rhombohedral Y8C3NSe3 (space group R-3m)
functional: DFT-r2SCAN
L*: 62
CIE a*: -3
CIELAB b* (+ yellow, − blue): 6
CIELAB chroma C*: 7

cubic CaYB12 (space group Fm-3m)
functional: DFT-r2SCAN
average Bader volume of Ca: 12.9 Å3
average Bader volume of Y: 15.2 Å3
average Bader volume of B: 9.2 Å3

orthorhombic Zr4PdAu (space group Cmmm)
functional: DFT-r2SCAN
reflectance at 450 nm: 58 %
reflectance at 550 nm: 61 %
reflectance at 633 nm: 64 %
reflectance at 650 nm: 64 %

orthorhombic FeCrO2Br2 (space group Pmm2)
functional: r2SCAN+U+rVV10
mean atoms-in-molecules (AIM) charge on Fe: 1.77 e
mean atoms-in-molecules (AIM) charge on Cr: 1.75 e
mean atoms-in-molecules (AIM) charge on O: -1.25 e
mean atoms-in-molecules (AIM) charge on Br: -0.51 e

triclinic C32H20N4 (space group P-1)
functional: r2SCAN+rVV10
second-order elastic constant C24: 6.0 GPa
second-order elastic constant C25: -2.7 GPa
second-order elastic constant C26: 0.4 GPa
second-order elastic constant C34: 3.9 GPa
second-order elastic constant C35: -6.5 GPa
second-order elastic constant C36: 0.5 GPa

cubic Ti4Zn2N (space group Fd-3m)
functional: DFT-r2SCAN
bulk elastic modulus: 156 GPa

rhombohedral Ti3V3Au2 (space group R32)
functional: DFT-r2SCAN
d_NN(Ti–V): 2.50 Å
d_NN(Ti–Au): 2.77 Å

TiNb(PO4)3 (space group R3c)
functional: DFT-r2SCAN
m_e*: 6.10 m₀

C6H20BGaO (space group P-1)
functional: r2SCAN+rVV10
hole effective mass m_h* at 25° to the [1−10] axis: 14 m₀
hole effective mass m_h* at 11° to the [111] axis: 16 m₀
hole effective mass m_h* at 13° to the [10−1] axis: 44 m₀

monoclinic C4H16Cl4N2O2Pd (space group P21/c)
functional: r2SCAN+rVV10
energy above the convex hull: 90 meV atom⁻¹
E_coh: 3.77 eV/atom
volumetric mass density: 2.09 g/cm^3

rhombohedral Cs2RbPu3F12 (space group R-3m)
functional: DFT-r2SCAN
d_NN(Pu–F): 2.21 Å
d_NN(Cs–F): 2.86 Å
d_NN(Rb–F): 3.08 Å

trigonal CaAu2ZnGa2 (space group P-3m1)
functional: DFT-r2SCAN
interband contribution to ε_2 at 0.5 eV: 29
interband contribution to ε_2 at 0.75 eV: 26
interband contribution to ε_2 at 1 eV: 25
interband contribution to ε_2 at 1.25 eV: 20
interband contribution to ε_2 at 1.5 eV: 16
interband contribution to ε_2 at 2 eV: 23